DFT results

formula, symmetry, case, functional, remark, result
Cr3Pt2Au3, Cmmm, -, r²SCAN, not the ground state, Poisson's ratio (Hill average) 0.362; longitudinal speed of sound in a polycrystal 3.869 km/s; transverse speed of sound in a polycrystal 1.798 km/s; elastic Debye temperature 238.9 K
Br5 In1 K4, I4/m, "(001) facet, film thickness 6.5 Å", HISS, doubtful: it includes the strain energy of another functional's geometry, surface energy 0.10 J/m²
Ga2Al2P3Sb, Pm, "Te substituting for Sb, 1 in 4", PBEsol, -, computed widest gap near the Fermi level 0.554 eV; computed gap between filled and empty levels 0.000 eV
C3 Cr2 Ta2, C2/m, -, HISS, -, density of states within about 0.2 eV of the Fermi level 0.270 states/eV per atom
Ba2 Ir1 O6, Fm-3m, "(110) facet, film thickness 11.4 Å", MACE-MPA-0 (machine-learned potential), -, surface energy 0.32 J/m²
Cr3Si-type Nb3Pt, -, "substitutional Sr impurity at the Nb site (Sr(Nb)), 1 of 24 replaced", PBEsol, -, substitution energy 3.10 eV
delta-AuSn, -, "substitutional Si impurity at the Au site (Si(Au)), 1 of 16 replaced", r²SCAN, -, lattice constant a 4.377 Å; lattice constant c 5.543 Å; mean distance from the doped site to its 8 nearest neighbours 2.827 Å; change in volume per atom -0.049 %
Ba1 Zn5, Cmcm, "substitutional Cd impurity at the Zn site (Cd(Zn)) (site 2 of 3), 1 of 20 replaced", r²SCAN, -, density of states within about 0.4 eV of the Fermi level 0.381 states/eV per atom
Cu2 Sn3, -, "(0001)-oriented film, thickness ~8 Å, Au replacing the outermost Cu atoms", HSE06, -, work function 4.32 eV
FeAg3F7, Cmmm, -, r²SCAN, not the ground state, lattice constant a 7.439 Å; lattice constant b 10.65 Å; lattice constant c 3.908 Å
Nb2MoSe2Te4, P3m1, "Sb substituting for Te (site 3 of 4), 1 in 16", r2SCAN+rVV10, -, lattice constant a 3.512 Å; lattice constant c 21.47 Å; mean distance from the doped site to its 3 nearest neighbours 2.857 Å; change in volume per atom -0.838 %
Ge1 Hf1 O8 Sn2, Cmmm, -, MACE-MPA-0 (machine-learned potential), -, bulk modulus 180 GPa